Cs2InF5 (P4/mmm), neutral point defect V_F (5-fold site), 32 atoms per supercell, pure elements as reference | r2SCAN+rVV10 | formation energy: 5.29 eV
Rb3K2LiBi2 (R-3m) | HSE06 hybrid DFT | formation energy: -0.44 eV/atom